Calculated properties

## CaS(100) covered by GaSb(100)
r2SCAN+rVV10 results
separation work: 0.44 J/m2
d_min (film–substrate): 2.47 Å
interface dipole: 1.46 eV

## AlP/In0.0625Al0.8125Ga0.125P heterostructure on AlP(001)
HSE06 with spin–orbit coupling results
conduction-band offset (In0.0625Al0.8125Ga0.125P minus AlP): 0.096 eV
valence-band offset (AlP minus In0.0625Al0.8125Ga0.125P): -0.136 eV
calculated energy gap of AlP: 2.250 eV
calculated energy gap of In0.0625Al0.8125Ga0.125P: 2.210 eV

## Mg2Ge(111) covered by SnS(100)
r2SCAN+rVV10 results
separation work: 0.60 J/m2
d_min (film–substrate): 2.63 Å
interface dipole: 0.47 eV

## AlInP2(100) [zincblende (110)] covered by Ba2ZrO4(001)
r2SCAN+rVV10 results
separation work: 0.81 J/m2
d_min (film–substrate): 1.73 Å
interface dipole: -2.63 eV

## BaNiO3(10-10) covered by In(101)
r2SCAN+rVV10 results
d_min (film–substrate): 2.12 Å
interface dipole: 1.28 eV

## Au/Ir
DFT (r2SCAN) results
specific interface energy σ_int: 1.034 J/m2
interfacial work of separation: 2.357 J/m2

## ZnSiAs2(110)/AlInP2(100) [zincblende (110)] heterojunction, fit 2
r2SCAN+rVV10 with HSE06 band edges results
remark: not checked against measurements
valence-band offset (ZnSiAs2 minus AlInP2): 0.57 eV
conduction-band offset (ZnSiAs2 minus AlInP2): 0.08 eV

## monoclinic MoO2(010)/rhombohedral MoS2(0001)
r2SCAN+rVV10 with HSE06 band edges results
remark: this method failed a lab check: a barrier's change between two metals on one substrate
n-type barrier height: 0.57 eV
p-type barrier height: 0.84 eV